Relaxed structures from a DFT study of these cases:
- a Si dangling bond (backed by three N) with added O near the interface of Si3N4 on the polar faces of GaN
- a Si dangling bond (backed by three N) near the interface of Si3N4 on the polar faces of GaN

They can include metastable forms and reference structures, such as a clean host or a free molecule. Learned potentials proposed many of the starting structures, and made any amorphous part.

A periodic cell (Ga75H20N146OSi50, charge +1), relaxed in r2SCAN:
292
Lattice="11.4786 0 0 -0.4415 11.4701 0 -0.2932 -0.2245 23.9293" pbc="T T T"
H 7.261 10.281 0.033
N 10.166 1.238 0.446
N 0.036 6.637 0.545
N 9.188 4.406 0.682
N 6.17 4.905 0.743
Ga 4.812 6.369 0.654
N 6.993 1.951 0.8
N 3.839 2.717 0.833
N 0.777 3.581 0.841
N 5.275 8.22 0.848
N 2.163 8.875 0.838
N 10.532 9.638 0.783
N 4.294 11.108 0.786
N 1.68 0.447 0.883
N 3.061 5.811 0.936
N 8.287 7.35 0.929
N 7.427 10.404 1.021
Ga 8.73 2.503 1.256
Ga 10.113 7.843 1.347
Ga 9.231 10.98 1.327
Ga 0.387 1.703 1.375
Ga 5.697 3.169 1.42
Ga 10.945 4.879 1.423
Ga 1.758 7.072 1.402
Ga 0.824 10.182 1.394
Ga 6.532 0.265 1.455
Ga 3.385 0.913 1.468
Ga 2.603 4.075 1.48
Ga 7.826 5.552 1.46
Ga 3.904 9.368 1.526
Ga 7.002 8.619 1.59
N 0.349 1.75 3.342
N 8.789 2.508 3.27
N 10.957 4.837 3.34
N 10.092 7.852 3.308
N 9.214 10.945 3.303
N 6.526 0.199 3.406
N 3.462 0.958 3.411
N 5.646 3.255 3.374
N 2.561 4.016 3.406
N 7.864 5.552 3.379
N 4.776 6.335 3.412
N 1.674 7.098 3.358
N 3.89 9.384 3.432
N 0.803 10.134 3.361
N 6.994 8.619 3.482
Ga 1.672 0.459 3.998
Ga 10.081 1.243 3.998
Ga 7.005 2 3.966
Ga 3.896 2.745 4.034
Ga 0.793 3.521 4.002
Ga 9.194 4.273 3.983
Ga 6.066 5.052 3.976
Ga 3.031 5.825 3.978
Ga -0.072 6.606 4.021
Ga 8.337 7.333 4.02
Ga 5.208 8.079 4.042
Ga 2.11 8.873 4.033
Ga 10.517 9.65 3.979
Ga 7.448 10.432 4.016
Ga 4.338 11.169 4.069
N 7 1.991 5.935
N 9.207 4.278 5.934
N 6.102 5.037 5.946
N 10.521 9.651 5.938
N 1.679 0.461 5.966
N 10.086 1.228 5.959
N 3.89 2.749 5.981
N 0.801 3.514 5.955
N 3.003 5.809 5.955
N -0.077 6.587 5.964
N 8.335 7.347 5.96
N 5.216 8.105 5.992
N 2.117 8.88 5.976
N 7.447 10.42 5.965
N 4.334 11.168 6.008
Ga 6.553 0.214 6.604
Ga 3.437 0.972 6.627
Ga 0.371 1.736 6.627
Ga 8.755 2.497 6.587
Ga 5.666 3.253 6.585
Ga 2.566 4.031 6.604
Ga 10.969 4.792 6.591
Ga 7.87 5.555 6.555
Ga 4.774 6.305 6.587
Ga 1.7 7.088 6.598
Ga 10.092 7.881 6.603
Ga 6.994 8.628 6.572
Ga 3.886 9.375 6.612
Ga 0.798 10.156 6.627
Ga 9.209 10.916 6.612
N 8.754 2.499 8.54
N 5.66 3.24 8.542
N 10.986 4.792 8.545
N 7.873 5.566 8.497
N 4.782 6.291 8.543
N 1.71 7.091 8.541
N 6.991 8.628 8.519
N 6.542 0.196 8.565
N 3.439 0.971 8.583
N 0.384 1.731 8.601
N 2.571 4.021 8.564
N 10.103 7.906 8.553
N 3.885 9.359 8.553
N 0.811 10.153 8.598
N 9.211 10.912 8.572
Ga 9.198 4.303 9.125
Ga -0.061 6.603 9.139
Ga 8.328 7.355 9.117
Ga 5.229 8.084 9.136
Ga 10.081 1.23 9.196
Ga 6.988 1.982 9.184
Ga 3.893 2.754 9.214
Ga 0.826 3.516 9.242
Ga 6.122 5.021 9.151
Ga 3.01 5.803 9.196
Ga 2.129 8.861 9.222
Ga 7.44 10.397 9.183
Ga 4.313 11.143 9.174
Ga 1.701 0.446 9.288
Ga 10.54 9.681 9.283
N 8.343 7.376 11.036
N 10.063 1.243 11.138
N 9.195 4.34 11.052
N 6.14 4.986 11.108
N 3.005 5.8 11.15
N -0.061 6.634 11.06
N 5.244 8.046 11.077
N 4.274 11.093 11.112
N 6.991 1.959 11.156
N 3.894 2.757 11.177
N 0.826 3.528 11.245
N 2.144 8.831 11.182
N 7.431 10.391 11.153
N 1.717 0.43 11.277
N 10.552 9.741 11.319
Ga 10.956 4.867 11.649
Ga 6.478 0.151 11.704
Ga 8.772 2.564 11.695
Ga 7.871 5.622 11.711
Ga 4.799 6.252 11.7
Ga 10.089 7.897 11.728
Ga 6.998 8.586 11.7
Ga 3.931 9.281 11.746
Ga 5.67 3.218 11.766
Ga 1.673 7.05 11.811
Ga 3.493 0.962 11.861
Ga 0.347 1.713 11.857
Ga 2.603 4.05 11.912
Ga 9.127 10.999 11.862
Ga 0.925 10.101 12.004
H 3.802 1.126 13.449
H 0.201 1.534 13.397
N 6.109 -0.027 13.537
N 8.94 2.946 13.551
N 10.789 5.194 13.586
N 8.078 5.772 13.634
N 5.012 6.095 13.604
N 9.999 7.81 13.63
N 6.984 8.277 13.595
N 1.41 7.103 13.744
N 4.06 8.669 13.748
N 2.965 4.266 13.812
N 9.031 -0.017 13.929
N 5.585 3.126 13.869
H -0.02 4.527 13.998
N 1.563 9.79 13.961
H 6.561 3.367 14.084
Si 9.147 4.566 14.082
H 4.262 9.609 14.125
Si 8.402 7.414 14.15
Si 5.498 7.608 14.199
Si -0.218 6.825 14.265
Si 4.584 4.638 14.363
H 0.451 2.663 14.452
Si 2.39 8.319 14.482
H 9.33 10.954 14.474
Si 5.601 1.308 14.551
Si 6.966 11.155 14.608
Si 8.835 1.701 14.704
N 0.551 3.4 15.158
Si 0.89 10.578 15.249
N 7.254 1.355 15.268
Si 2.165 3.915 15.284
N 1.519 0.788 15.489
N 10.668 10.63 15.679
N 9.204 4.324 15.752
N 4.654 0.452 15.89
N 10.097 1.828 15.906
N 3.348 2.741 15.855
N 5.699 7.633 15.911
N 8.475 7.848 15.859
N 6.59 10.158 15.92
N -0.379 6.781 16.018
N 4.724 4.818 16.094
Si 10.609 3.451 16.177
N 2.811 8.019 16.177
Si -0.106 0.792 16.274
Si 3.018 1.158 16.259
H 9.042 5.115 16.361
N 1.965 5.253 16.414
Si 7.044 8.576 16.443
Si 9.812 7.577 16.9
Si 4.385 7.906 16.914
N 1.29 10.014 16.892
Si 5.277 10.855 16.907
Si 4.552 3.327 16.976
H 6.436 2.042 17.06
Si 3.465 5.385 17.219
Si 0.502 5.746 17.158
Si -0.361 10.188 17.3
N 4.245 9.569 17.514
N 11.081 4.199 17.617
Si 2.511 9.154 17.602
N 5.693 2.328 17.705
H 6.825 6.036 17.834
N 2.585 1.334 17.908
N 10.31 8.904 17.946
N -0.137 0.308 18.002
N 9.414 6.428 18.096
N 4.08 6.682 18.121
N 6.849 0.102 18.167
N 3.505 3.976 18.192
N 7.095 8.76 18.153
H 2.004 0.605 18.296
N 0.615 6.734 18.596
H 8.739 2.131 18.686
Si 7.939 5.982 18.793
Si 2.685 2.698 18.932
Si 7.376 10.352 18.882
Si 5.9 1.247 19.15
N 9.655 2.195 19.123
Si 10.072 3.873 19.053
N 8.374 4.417 19.328
N 2.113 8.835 19.334
Si 10.37 0.674 19.42
Si 10.579 6.502 19.383
N 8.985 10.665 19.501
Si 10.111 9.289 19.646
Si 6.515 8.122 19.718
Si 4.305 6.268 19.868
Si 1.622 7.253 19.942
N 4.983 -0.111 19.952
N 1.336 3.012 19.981
N 3.865 2.244 20.069
N 5.446 4.863 20.142
N 10.957 4.961 20.08
N 7.512 6.856 20.245
N 6.43 2.445 20.344
N 2.579 5.843 20.275
N 9.903 7.76 20.326
N 4.905 7.929 20.251
N 6.657 9.746 20.324
Si 7.131 4.017 20.419
N 2.144 0.301 20.497
Si 1.16 4.643 20.621
N -0.025 9.872 20.604
Si 1.722 10.044 20.585
Si 4.918 3.326 20.74
Si 3.781 0.7 20.789
Si 4.789 9.705 20.812
N 10.994 0.922 21.137
Si 1.135 1.576 21.059
H -0.386 10.682 21.125
Si 8.695 7.364 21.486
H 0.176 8.225 21.521
N 0.707 7.354 21.555
N 3.136 9.85 21.681
Si 7.268 10.089 21.925
N 7.374 4.303 22.144
N 8.367 0.281 22.155
N 0.797 4.822 22.332
N 8.226 8.749 22.325
N 4.544 3.556 22.39
N 9.561 6.015 22.361
N 5.532 10.129 22.411
H 7.571 0.815 22.525
N 4.062 0.903 22.466
Si 9.808 1.253 22.506
N 1.674 2.275 22.548
N 10.133 3.03 22.517
Si -0.153 6.231 22.656
Si 8.971 4.388 22.838
O 5.198 6.175 22.752
Si 5.796 4.692 22.911
Si 3.441 2.376 23.043
Si 0.386 3.341 23.048
Si 4.05 10.806 22.966
H 1.937 8.648 23.746
H 10.158 9.399 23.691
H 7.91 7.279 23.85
H 5.108 8.235 23.786

A periodic cell (Ga75H20N146OSi50, net moment 1 μB), relaxed in r2SCAN:
292
Lattice="11.4786 0 0 -0.4415 11.4701 0 -0.2932 -0.2245 23.9293" pbc="T T T"
H 7.238 10.289 0.02
N 10.157 1.231 0.445
N 0.023 6.628 0.547
N 9.181 4.403 0.692
N 1.682 0.429 0.841
N 6.99 1.962 0.795
N 3.832 2.704 0.847
N 0.758 3.563 0.841
N 6.127 4.989 0.751
N 2.16 8.851 0.829
N 10.533 9.634 0.781
N 4.299 11.084 0.782
N 3.042 5.767 0.878
N 8.298 7.354 0.925
N 5.258 8.073 0.886
N 7.412 10.4 1.008
Ga 8.733 2.497 1.253
Ga 10.124 7.839 1.346
Ga 9.226 10.969 1.314
Ga 6.524 0.269 1.446
Ga 0.399 1.675 1.361
Ga 5.689 3.175 1.397
Ga 10.947 4.873 1.424
Ga 4.744 6.262 1.394
Ga 1.776 7.025 1.368
Ga 0.836 10.179 1.383
Ga 3.369 0.891 1.46
Ga 2.578 4.077 1.473
Ga 7.836 5.561 1.456
Ga 3.916 9.325 1.481
Ga 6.985 8.608 1.55
N 0.351 1.738 3.338
N 8.792 2.502 3.27
N 10.963 4.83 3.343
N 10.1 7.845 3.309
N 9.215 10.936 3.295
N 6.529 0.194 3.399
N 3.47 0.943 3.408
N 5.651 3.259 3.362
N 2.565 3.996 3.414
N 7.869 5.547 3.378
N 4.809 6.312 3.378
N 1.686 7.088 3.354
N 3.905 9.359 3.405
N 0.81 10.121 3.359
N 6.996 8.61 3.458
Ga 1.677 0.447 3.988
Ga 10.087 1.234 3.991
Ga 7.007 1.995 3.956
Ga 3.899 2.73 4.027
Ga 0.798 3.506 4.001
Ga 9.205 4.266 3.981
Ga 6.095 5.029 4.016
Ga 3.021 5.804 3.978
Ga -0.058 6.601 4.017
Ga 8.345 7.333 4.013
Ga 2.118 8.86 4.018
Ga 10.526 9.644 3.973
Ga 7.451 10.423 4.002
Ga 5.223 8.077 4.051
Ga 4.34 11.151 4.053
N 7.004 1.986 5.929
N 9.211 4.273 5.933
N 3.018 5.803 5.947
N 10.525 9.646 5.934
N 1.684 0.456 5.962
N 10.09 1.222 5.956
N 3.9 2.741 5.978
N 0.805 3.508 5.957
N 6.111 5.031 5.96
N -0.07 6.581 5.964
N 8.339 7.343 5.955
N 5.223 8.093 5.988
N 2.127 8.874 5.969
N 7.451 10.412 5.956
N 4.34 11.157 5.998
Ga 6.557 0.207 6.596
Ga 3.443 0.964 6.62
Ga 0.376 1.73 6.624
Ga 8.759 2.491 6.584
Ga 5.67 3.243 6.591
Ga 2.574 4.022 6.598
Ga 10.976 4.787 6.591
Ga 7.88 5.552 6.561
Ga 4.78 6.298 6.597
Ga 1.709 7.084 6.592
Ga 10.099 7.877 6.599
Ga 7 8.623 6.573
Ga 3.891 9.368 6.61
Ga 0.806 10.149 6.619
Ga 9.212 10.909 6.607
N 8.757 2.496 8.538
N 5.665 3.237 8.544
N 10.991 4.79 8.544
N 7.878 5.565 8.5
N 4.786 6.288 8.546
N 1.716 7.088 8.536
N 6.995 8.626 8.518
N 6.545 0.194 8.559
N 3.443 0.967 8.578
N 0.388 1.728 8.599
N 2.576 4.019 8.559
N 10.107 7.904 8.55
N 3.89 9.356 8.551
N 0.815 10.148 8.593
N 9.213 10.909 8.569
Ga 9.203 4.301 9.127
Ga -0.055 6.601 9.138
Ga 8.333 7.354 9.12
Ga 5.232 8.082 9.139
Ga 10.085 1.227 9.194
Ga 6.991 1.979 9.186
Ga 3.895 2.751 9.217
Ga 0.832 3.514 9.242
Ga 6.127 5.018 9.155
Ga 3.012 5.8 9.2
Ga 2.132 8.858 9.222
Ga 7.442 10.396 9.185
Ga 4.316 11.141 9.174
Ga 1.705 0.442 9.284
Ga 10.544 9.679 9.282
N 8.345 7.377 11.036
N 10.064 1.244 11.136
N 9.198 4.341 11.051
N 6.141 4.986 11.108
N 3.005 5.802 11.148
N -0.059 6.636 11.059
N 5.245 8.048 11.077
N 4.276 11.094 11.112
N 6.993 1.962 11.156
N 3.895 2.759 11.175
N 0.829 3.529 11.242
N 2.146 8.832 11.181
N 7.43 10.394 11.154
N 1.718 0.429 11.27
N 10.555 9.743 11.317
Ga 6.477 0.155 11.71
Ga 8.774 2.565 11.696
Ga 10.96 4.868 11.652
Ga 7.871 5.623 11.714
Ga 4.798 6.253 11.705
Ga 10.092 7.898 11.731
Ga 6.998 8.587 11.702
Ga 5.668 3.22 11.774
Ga 1.676 7.051 11.818
Ga 3.932 9.283 11.75
Ga 3.491 0.965 11.864
Ga 0.351 1.713 11.855
Ga 2.603 4.054 11.93
Ga 9.128 11 11.864
Ga 0.929 10.104 12.01
H 3.776 1.124 13.447
H 0.207 1.529 13.394
N 6.106 -0.009 13.542
N 8.948 2.949 13.549
N 10.795 5.198 13.585
N 8.083 5.774 13.632
N 5.014 6.102 13.602
N 10 7.817 13.63
N 6.985 8.28 13.593
N 1.405 7.12 13.744
N 4.06 8.678 13.747
N 2.953 4.275 13.81
N 9.03 -0.01 13.93
N 5.58 3.134 13.868
H -0.012 4.535 14.002
N 1.57 9.81 13.961
H 6.553 3.381 14.088
Si 9.151 4.571 14.081
Si 8.402 7.417 14.148
H 4.263 9.616 14.127
Si 5.497 7.609 14.197
Si -0.217 6.833 14.266
Si 4.561 4.65 14.359
H 0.457 2.67 14.454
Si 2.386 8.33 14.486
H 9.328 10.962 14.478
Si 5.598 1.323 14.566
Si 6.963 11.168 14.611
Si 8.838 1.71 14.707
N 0.558 3.404 15.16
N 7.258 1.367 15.273
Si 2.181 3.909 15.282
Si 0.898 10.596 15.251
N 1.526 0.805 15.505
N 9.204 4.326 15.749
N 10.673 10.644 15.675
N 4.656 0.456 15.898
N 10.099 1.834 15.908
N 3.369 2.744 15.869
N 5.694 7.643 15.91
N 8.472 7.853 15.854
N 6.588 10.166 15.917
N -0.383 6.78 16.017
N 4.72 4.834 16.093
Si 10.615 3.458 16.174
N 2.805 8.026 16.177
Si -0.099 0.802 16.28
Si 3.023 1.175 16.282
H 9.045 5.116 16.36
N 1.968 5.238 16.437
Si 7.041 8.583 16.438
Si 9.806 7.576 16.899
Si 4.379 7.923 16.911
N 1.289 10.023 16.892
Si 5.272 10.856 16.908
H 6.435 2.039 17.047
Si 4.561 3.339 16.977
Si 3.472 5.394 17.226
Si 0.504 5.749 17.163
Si -0.364 10.192 17.296
N 4.244 9.578 17.521
N 11.075 4.204 17.616
Si 2.509 9.162 17.601
N 5.714 2.35 17.705
H 6.8 6.007 17.848
N 2.596 1.357 17.93
N 10.301 8.91 17.939
N -0.14 0.312 18.001
N 9.389 6.424 18.087
N 4.079 6.699 18.125
N 7.092 8.768 18.147
N 6.857 0.112 18.161
N 3.557 4.001 18.232
H 2.047 0.619 18.348
H 8.783 2.127 18.581
N 0.592 6.747 18.593
Si 7.92 5.983 18.802
Si 2.689 2.728 18.947
Si 7.379 10.359 18.875
Si 5.908 1.256 19.131
N 9.646 2.198 19.118
Si 10.075 3.878 19.054
N 8.367 4.419 19.347
N 2.095 8.849 19.333
Si 10.369 0.679 19.419
Si 10.555 6.504 19.376
N 8.984 10.67 19.499
Si 10.106 9.288 19.645
Si 6.502 8.136 19.712
N 4.979 -0.069 19.943
Si 4.248 6.342 19.883
Si 1.581 7.276 19.947
N 1.314 3.035 19.968
N 3.821 2.279 20.128
N 10.931 4.971 20.08
N 5.407 4.92 20.227
N 7.488 6.864 20.238
N 4.881 7.981 20.23
N 6.392 2.477 20.338
N 2.551 5.877 20.278
N 9.888 7.763 20.318
N 6.651 9.762 20.314
N 2.135 0.316 20.502
Si 7.179 3.986 20.473
Si 1.127 4.658 20.624
N -0.034 9.884 20.6
Si 1.712 10.061 20.583
Si 3.772 0.715 20.803
Si 4.897 3.332 20.791
Si 4.788 9.739 20.799
N 10.989 0.94 21.131
Si 1.13 1.598 21.055
H -0.395 10.695 21.119
Si 8.678 7.371 21.475
H 0.143 8.233 21.533
N 0.688 7.371 21.57
N 3.138 9.881 21.665
Si 7.264 10.099 21.916
N 8.362 0.294 22.148
N 7.37 4.253 22.186
N 0.771 4.83 22.329
N 8.22 8.76 22.316
N 4.534 3.581 22.435
N 9.536 6.021 22.365
O 5.377 6.197 22.4
N 5.533 10.156 22.398
H 7.572 0.816 22.546
N 4.063 0.917 22.478
Si 9.805 1.259 22.504
N 1.672 2.296 22.54
N 10.126 3.032 22.524
Si -0.173 6.236 22.657
Si 8.97 4.388 22.848
Si 5.76 4.739 22.931
Si 0.381 3.35 23.05
Si 4.05 10.812 22.963
Si 3.423 2.383 23.058
H 1.923 8.618 23.736
H 10.163 9.392 23.689
H 7.935 7.268 23.843
H 5.014 7.821 23.79

A periodic cell (Ga75H20N146OSi50, charge +2, net moment 1 μB), relaxed in r2SCAN:
292
Lattice="11.4786 0 0 -0.4415 11.4701 0 -0.2932 -0.2245 23.9293" pbc="T T T"
H 7.341 10.282 0.019
N 10.204 1.227 0.473
N 6.232 5.017 0.619
N 0.063 6.632 0.557
N 9.254 4.393 0.709
N 7.043 1.967 0.778
N 3.899 2.71 0.827
N 2.206 8.855 0.818
N 10.579 9.642 0.784
N 4.332 11.08 0.783
N 1.726 0.444 0.872
N 0.823 3.568 0.851
N 3.098 5.768 0.88
N 8.354 7.373 0.927
N 5.313 8.085 0.851
N 7.461 10.41 1.011
Ga 8.778 2.497 1.286
Ga 4.824 6.27 1.341
Ga 9.272 10.966 1.347
Ga 6.564 0.271 1.437
Ga 0.437 1.693 1.388
Ga 5.747 3.176 1.39
Ga 11.011 4.879 1.447
Ga 7.916 5.579 1.441
Ga 1.813 7.04 1.368
Ga 10.175 7.852 1.368
Ga 0.879 10.175 1.387
Ga 3.43 0.897 1.471
Ga 2.636 4.06 1.474
Ga 3.957 9.327 1.492
Ga 7.037 8.62 1.559
N 0.391 1.745 3.347
N 8.83 2.506 3.278
N 5.694 3.275 3.337
N 4.855 6.315 3.324
N 1.73 7.089 3.339
N 10.143 7.852 3.318
N 9.254 10.941 3.31
N 6.564 0.202 3.388
N 3.508 0.952 3.407
N 2.61 4.006 3.403
N 11.006 4.834 3.354
N 7.909 5.554 3.357
N 3.942 9.361 3.404
N 0.85 10.129 3.353
N 7.033 8.617 3.457
Ga 1.715 0.453 4.002
Ga 10.123 1.239 4.007
Ga 7.042 1.999 3.96
Ga 3.943 2.74 4.026
Ga 0.84 3.514 4.012
Ga 9.241 4.274 3.986
Ga 6.138 5.04 4.006
Ga 3.068 5.812 3.975
Ga -0.017 6.606 4.026
Ga 8.382 7.34 4.015
Ga 5.261 8.079 4.045
Ga 2.155 8.865 4.021
Ga 10.565 9.651 3.987
Ga 7.483 10.432 4.01
Ga 4.38 11.155 4.055
N 7.026 1.994 5.924
N 9.235 4.281 5.931
N 6.135 5.04 5.945
N 3.047 5.812 5.935
N 10.553 9.654 5.939
N 1.71 0.462 5.964
N 10.116 1.23 5.961
N 3.927 2.749 5.97
N 0.834 3.515 5.958
N -0.042 6.588 5.964
N 8.365 7.349 5.951
N 5.246 8.095 5.976
N 2.15 8.88 5.964
N 7.474 10.419 5.956
N 4.364 11.162 5.994
Ga 6.58 0.214 6.597
Ga 3.469 0.971 6.62
Ga 0.401 1.736 6.632
Ga 8.782 2.499 6.586
Ga 5.696 3.252 6.589
Ga 2.601 4.031 6.599
Ga 11 4.794 6.593
Ga 7.903 5.56 6.561
Ga 4.805 6.304 6.598
Ga 1.735 7.09 6.595
Ga 10.123 7.883 6.602
Ga 7.022 8.628 6.571
Ga 3.914 9.372 6.606
Ga 0.831 10.155 6.627
Ga 9.236 10.916 6.612
N 8.768 2.502 8.537
N 5.676 3.244 8.54
N 11.001 4.797 8.544
N 7.888 5.572 8.497
N 4.795 6.295 8.544
N 1.726 7.095 8.537
N 10.117 7.911 8.55
N 7.003 8.631 8.513
N 3.899 9.362 8.546
N 6.557 0.2 8.557
N 3.455 0.976 8.576
N 0.4 1.734 8.603
N 2.587 4.027 8.558
N 0.828 10.157 8.598
N 9.225 10.916 8.57
Ga 9.211 4.306 9.124
Ga 6.137 5.025 9.15
Ga -0.048 6.609 9.138
Ga 8.341 7.362 9.117
Ga 5.241 8.09 9.135
Ga 10.094 1.234 9.196
Ga 7.002 1.984 9.184
Ga 3.907 2.759 9.21
Ga 0.84 3.522 9.239
Ga 3.019 5.808 9.197
Ga 2.141 8.866 9.223
Ga 7.453 10.4 9.179
Ga 4.326 11.147 9.164
Ga 1.717 0.451 9.287
Ga 10.553 9.685 9.282
N 9.192 4.344 11.049
N 8.339 7.385 11.035
N 10.065 1.251 11.139
N 6.137 4.994 11.103
N -0.068 6.644 11.06
N 5.238 8.055 11.075
N 7.431 10.395 11.148
N 4.273 11.1 11.103
N 6.99 1.964 11.155
N 3.895 2.768 11.178
N 0.824 3.538 11.243
N 2.998 5.808 11.153
N 2.136 8.84 11.187
N 1.722 0.441 11.283
N 10.551 9.749 11.319
Ga 10.95 4.877 11.646
Ga 6.478 0.153 11.695
Ga 8.771 2.569 11.696
Ga 7.867 5.63 11.702
Ga 4.795 6.26 11.69
Ga 10.082 7.907 11.733
Ga 6.991 8.594 11.698
Ga 3.924 9.29 11.743
Ga 3.501 0.971 11.844
Ga 5.674 3.229 11.764
Ga 1.662 7.059 11.815
Ga 0.347 1.723 11.857
Ga 2.596 4.058 11.905
Ga 9.124 11.005 11.859
Ga 0.915 10.114 12.007
H 0.203 1.548 13.399
N 6.085 -0.047 13.521
H 3.861 1.159 13.452
N 8.918 2.953 13.555
N 10.759 5.205 13.58
N 8.046 5.777 13.625
N 4.981 6.105 13.596
N 9.965 7.823 13.636
N 6.951 8.282 13.593
N 4.018 8.682 13.746
N 2.942 4.277 13.826
N 1.373 7.117 13.75
N 9.004 -0.005 13.931
N 5.561 3.14 13.865
H -0.047 4.542 13.992
N 1.512 9.816 13.979
H 6.536 3.368 14.094
Si 9.116 4.577 14.077
Si 8.366 7.416 14.147
H 4.229 9.622 14.12
Si 5.459 7.621 14.189
Si -0.259 6.833 14.269
H 0.428 2.688 14.435
Si 4.572 4.649 14.361
Si 5.54 1.292 14.511
Si 2.342 8.345 14.482
H 9.301 10.97 14.482
Si 6.936 11.153 14.599
Si 8.79 1.707 14.702
N 0.522 3.416 15.153
N 7.205 1.352 15.252
Si 2.135 3.928 15.302
Si 0.837 10.602 15.273
N 1.477 0.813 15.526
N 10.611 10.669 15.702
N 9.174 4.348 15.75
N 4.605 0.447 15.869
N 10.04 1.851 15.93
N 3.319 2.768 15.878
N 5.64 7.635 15.905
N 8.425 7.829 15.861
N 6.55 10.144 15.901
N -0.435 6.763 16.028
N 4.714 4.837 16.091
Si 10.574 3.469 16.155
N 2.743 8.048 16.175
Si -0.152 0.825 16.296
Si 2.989 1.179 16.274
H 9.001 5.131 16.366
Si 6.996 8.562 16.437
N 1.948 5.243 16.458
Si 9.74 7.548 16.924
Si 4.324 7.946 16.889
N 1.214 10.041 16.923
Si 5.234 10.843 16.871
H 6.401 2.002 16.994
Si 4.557 3.344 16.966
Si 3.465 5.396 17.224
Si 0.476 5.768 17.164
Si -0.444 10.21 17.319
N 4.191 9.589 17.506
N 11.072 4.159 17.617
Si 2.453 9.18 17.598
N 5.68 2.306 17.658
N 2.576 1.383 17.928
N 10.226 8.913 17.948
N -0.231 0.355 18.034
H 6.721 5.852 17.957
N 6.829 0.073 18.135
N 9.307 6.389 18.117
N 4.027 6.725 18.105
N 7.044 8.734 18.151
H 1.99 0.666 18.332
N 3.605 4.026 18.26
H 8.856 2.102 18.546
N 0.513 6.785 18.577
Si 7.855 5.885 18.895
Si 7.342 10.324 18.873
Si 2.73 2.741 18.958
Si 5.845 1.193 19.07
Si 10.131 3.896 19.055
N 2.063 8.857 19.331
N 9.485 2.186 19.358
N 8.447 4.355 19.372
Si 10.497 6.496 19.374
Si 10.336 0.635 19.509
N 8.945 10.645 19.551
Si 6.475 8.1 19.724
Si 10.078 9.274 19.662
Si 4.093 6.428 19.841
N 4.95 -0.126 19.92
Si 1.475 7.323 19.945
N 1.371 3.052 19.999
N 3.94 2.269 20.067
N 10.962 4.977 20.086
N 6.445 2.387 20.241
N 2.443 5.931 20.247
N 4.836 7.986 20.245
N 7.466 6.841 20.279
N 9.869 7.752 20.337
N 6.634 9.735 20.321
N 2.151 0.331 20.49
Si 7.808 3.292 20.516
N 5.172 5.143 20.487
Si 1.149 4.686 20.63
N -0.043 9.89 20.589
Si 1.708 10.069 20.587
Si 5.023 3.37 20.704
Si 3.795 0.715 20.786
Si 4.765 9.72 20.799
Si 1.158 1.603 21.066
H -0.407 10.673 21.144
N 11.012 0.927 21.17
Si 8.664 7.35 21.49
N 0.658 7.407 21.599
H 0.106 8.264 21.593
N 3.117 9.843 21.68
O 5.527 5.715 21.847
Si 7.255 10.077 21.917
N 7.582 3.923 22.14
N 8.388 0.285 22.188
N 0.808 4.849 22.341
N 8.197 8.732 22.339
N 4.716 3.398 22.397
N 9.549 5.997 22.383
N 5.525 10.121 22.398
N 4.065 0.859 22.463
N 1.743 2.299 22.543
N 10.231 3.007 22.543
Si 9.855 1.227 22.569
H 7.633 0.767 22.697
Si -0.158 6.246 22.676
Si 9.095 4.344 22.881
Si 5.966 4.456 22.853
Si 3.499 2.335 23.042
Si 4.044 10.77 22.963
Si 0.466 3.356 23.064
H 1.967 8.627 23.725
H 10.2 9.399 23.693
H 8.008 7.323 23.848
H 5.069 7.951 23.762
